* Si dangling bond (backed by three O) with added H near the interface of SiO2 on Si(001) (model 4), 3.3 Å into the amorphous SiO2 from interface 1: HISS (remark: one site in one model; shallow levels aren't counted; a lower structure may be missing) charge state stable for all Fermi levels in the Si band gap 0.00 e